Task: estimate the r2SCAN+rVV10 result for LaY3Se4 [P63/mmc].
Answer: D_calc 6.04 g/cm³, E_hull (compound itself excluded from the hull) 8 meV atom⁻¹, atomization energy per atom 5.59 eV per atom and DOS at the Fermi level 0.49 per eV per atom

Task: estimate the r2SCAN meta-GGA result for FeMn5 [Cmmm].
Answer: D_calc 6.77 g/cm³, E_hull (compound itself excluded from the hull) 35 meV atom⁻¹, atomization energy per atom 3.43 eV per atom and DOS at the Fermi level 0.50 per eV per atom

Q: What does r2SCAN+U give for LaNiO4 [P-1]?
A: The D_calc is 5.62 g/cm³ and the E_hull (compound itself excluded from the hull) is 169 meV atom⁻¹.

Q: What does r2SCAN meta-GGA give for YCo2GaC [Cmcm]?
A: The D_calc is 7.00 g/cm³, the E_hull (compound itself excluded from the hull) is 39 meV atom⁻¹, the atomization energy per atom is 5.14 eV per atom and the DOS at the Fermi level is 0.53 per eV per atom.

Q: What does r2SCAN+rVV10 give for Bi3SnPt2 [Pm]?
A: The D_calc is 12.32 g/cm³, the E_hull (compound itself excluded from the hull) is 21 meV atom⁻¹, the atomization energy per atom is 4.21 eV per atom and the DOS at the Fermi level is 0.28 per eV per atom.

Task: estimate the r2SCAN meta-GGA result for Sn3Te4 [Pm-3m].
Answer: D_calc 6.19 g/cm³, E_hull (compound itself excluded from the hull) 152 meV atom⁻¹, atomization energy per atom 2.78 eV per atom and DOS at the Fermi level 1.03 per eV per atom

Q: What does r2SCAN meta-GGA give for SnTaTi2 [Cmcm]?
A: The D_calc is 9.15 g/cm³, the E_hull (compound itself excluded from the hull) is -5 meV atom⁻¹ and the DOS at the Fermi level is 0.86 per eV per atom.

Task: estimate the r2SCAN meta-GGA result for ScAg5Sr2S6 [C2/m].
Answer: D_calc 5.26 g/cm³, E_hull (compound itself excluded from the hull) 20 meV atom⁻¹ and atomization energy per atom 3.99 eV per atom

Q: What does r2SCAN+U give for V3Sr2O8 [C2/m]?
A: The D_calc is 4.46 g/cm³ and the E_hull (compound itself excluded from the hull) is 71 meV atom⁻¹.

Task: estimate the r2SCAN meta-GGA result for Sc2Ni3Be [R-3m].
Answer: D_calc 5.81 g/cm³, E_hull (compound itself excluded from the hull) 17 meV atom⁻¹, atomization energy per atom 4.76 eV per atom and DOS at the Fermi level 0.55 per eV per atom

Task: estimate the r2SCAN+rVV10 result for HgPdSm [P-62m].
Answer: D_calc 11.65 g/cm³, E_hull (compound itself excluded from the hull) -43 meV atom⁻¹ and DOS at the Fermi level 0.67 per eV per atom

Task: estimate the r2SCAN meta-GGA result for ScAg2In4 [P4/mmm].
Answer: D_calc 7.73 g/cm³, E_hull (compound itself excluded from the hull) 20 meV atom⁻¹, atomization energy per atom 3.00 eV per atom and DOS at the Fermi level 0.34 per eV per atom

Q: What does r2SCAN meta-GGA give for Ti3GaN [Cmcm]?
A: The D_calc is 5.58 g/cm³, the E_hull (compound itself excluded from the hull) is -64 meV atom⁻¹, the atomization energy per atom is 5.51 eV per atom and the DOS at the Fermi level is 0.56 per eV per atom.

Q: What does r2SCAN+rVV10 give for GaMgCsF6 [Imma]?
A: The D_calc is 4.28 g/cm³, the E_hull (compound itself excluded from the hull) is -28 meV atom⁻¹ and the atomization energy per atom is 4.59 eV per atom.

Q: What does r2SCAN+U give for V2Ag2O7 [P-1]?
A: The D_calc is 4.62 g/cm³ and the E_hull (compound itself excluded from the hull) is 43 meV atom⁻¹.

Task: estimate the r2SCAN meta-GGA result for chalcopyrite GaAgS2 [I-42d].
Answer: D_calc 4.66 g/cm³, E_hull (compound itself excluded from the hull) -71 meV atom⁻¹ and atomization energy per atom 3.54 eV per atom
As measured, it has a density of 4.58 g/cm³.